Calculated properties

Compound, Symmetry, Method, Average volume per atom [Å³ per atom]
MoAl4, C2, r2SCAN, 15.2